With ωB97M-V//r2SCAN+rVV10, we obtain for SnCl4 adsorbed on the α-cristobalite SiO2 (101) surface (4.9 single silanols nm⁻²) (undissociated, 0.61 molecules/nm²) (remark: the same calculation in r2SCAN+rVV10 missed its lab check) an E_ad (negative values indicate attraction to the surface) of -0.64 eV. Calculations on MoF6/fluorinated w-ZnO(10-10) (11.9 F nm⁻²) (undissociated, 0.75 molecules/nm²) with rev-vdW-DF2//r2SCAN+rVV10 (remark: not checked against measurements; partly dissociated, with a bond stretched by over 18%; the surface is metastable, as it has a lower form; at best metastable, as a reacted form is lower in r2SCAN+rVV10; a bond of the surface opens) yield an E_ad (negative values indicate attraction to the surface) of -0.31 eV. Calculations on H2O2 on 1 ML OH-capped 4H-SiC(0001) (one OH atop each top Si) (undissociated, 1.02 molecules/nm²) with rev-vdW-DF2//r2SCAN+rVV10 (remark: not checked against measurements; an idealized termination) yield an E_ad (negative values indicate attraction to the surface) of -0.51 eV. With r2SCAN+rVV10//rev-vdW-DF2, we obtain for NHNH adsorbed on the Mo(111) surface (remark: the same calculation in rev-vdW-DF2 missed its lab check) an adsorption energy, with more negative values meaning stronger binding of -3.29 eV and a formation energy ΔE_f with respect to gaseous NH3 and H2 of 0.29 eV. With vdW-DF2, we obtain for adsorbed CH3F on clean CoSi2(111) with a Si–Co–Si triple layer as the outermost layer (undissociated, 0.91 molecules/nm²) (remark: not checked against measurements) an E_ad (negative values indicate attraction to the surface) of -0.19 eV. Calculations on RuO4 adsorbed on hydroxylated anatase TiO2(001) with 4.7 × 10¹⁴ terminal OH per cm² (undissociated, 0.78 molecules/nm²) with HSE06-D3//r2SCAN+rVV10 (remark: not checked against measurements; the real surface's reconstruction is left out) yield an E_ad (negative values indicate attraction to the surface) of -0.61 eV. With RPBE//rev-vdW-DF2, we obtain for CH3OH on F/Ir(111) at an F precoverage of 13.6 atoms/nm² (1.03 nm² surface supercell) (remark: the same calculation in rev-vdW-DF2 missed its lab check on clean surfaces) an adsorption energy, with more negative values meaning stronger binding of -0.90 eV and a shift in adsorption energy vs. the clean surface (positive if weaker) of -0.86 eV. With optB88-vdW//rev-vdW-DF2, we obtain for SiH3OH adsorbed on W(110) (remark: the same calculation in rev-vdW-DF2 missed its lab check; some starts fell apart, so it may be short-lived) an adsorption energy, with more negative values meaning stronger binding of -2.60 eV and a reaction energy to form it from the gases H2O, SiH4 and H2 of -3.28 eV. Calculations on EtOH adsorbed on bare β-Mo2N(001) (coverage 0.69 per nm², intact) with r2SCAN+rVV10 (remark: this method missed its lab check; the surface is metastable, as it has a lower form) yield an E_ad (negative values indicate attraction to the surface) of -1.13 eV. With vdW-DF2, we obtain for N2H4 adsorbed on bare NiAl(110) (coverage 1.08 per nm², intact) (remark: the same calculation in r2SCAN+rVV10 missed its lab check) an E_ad (negative values indicate attraction to the surface) of -0.80 eV. Calculations on MoO2Cl2 on the bare AlN(10-10) surface (undissociated, 1.08 molecules/nm²) with rev-vdW-DF2//r2SCAN+rVV10 (remark: not checked against measurements; partly dissociated, with a bond stretched by over 18%; at best metastable, as a reacted form is lower in r2SCAN+rVV10) yield an E_ad (negative values indicate attraction to the surface) of -4.11 eV. Calculations on BMe3 adsorbed on Si(100)-(2×1), with one Cl on each dimer atom (undissociated, 0.85 molecules/nm²) with ωB97M-V//r2SCAN+rVV10 (remark: not checked against measurements) yield an E_ad (negative values indicate attraction to the surface) of -0.31 eV. Calculations on SiCl3OCH(CH3)2(ads) on the mixed Si–Ti termination of C54-TiSi2(131) (unit cell edges a < b < c) with r2SCAN+rVV10//rev-vdW-DF2 (remark: the same calculation in rev-vdW-DF2 missed its lab check) yield an adsorption energy, with more negative values meaning stronger binding of -1.27 eV and a formation energy referenced to gas-phase CH4, H2O, SiH4, HCl and H2 of -2.48 eV. With HSE06-D3//r2SCAN+rVV10, we obtain for Pt(MeCp)Me3 adsorbed on fluorinated monoclinic HfO2(-111), with 18.3 F per nm² (undissociated, 0.76 molecules/nm²) (remark: not checked against measurements; the surface is metastable, as it has a lower form; a bond of the surface opens) an E_ad (negative values indicate attraction to the surface) of -0.94 eV. Calculations on adsorbed CF on amorphous Al2O3 at an OH coverage of 7.2 groups per nm² (undissociated, 0.90 molecules/nm²) with rev-vdW-DF2//r2SCAN+rVV10 (remark: not checked against measurements; one small patch, and a learned potential made the glass; the surface is metastable, as it has a lower form; at best metastable, as a reacted form is lower in r2SCAN+rVV10; a bond of the surface opens) yield an E_ad (negative values indicate attraction to the surface) of -1.61 eV. Calculations on H2S on the clean SrO-terminated tetragonal SrTiO3(001) surface (undissociated, 0.83 molecules/nm²) with RPBE-D3//r2SCAN+rVV10 (remark: not checked against measurements; the real surface's reconstruction is left out; at best metastable, as a reacted form is lower in r2SCAN+rVV10) yield an E_ad (negative values indicate attraction to the surface) of -0.32 eV.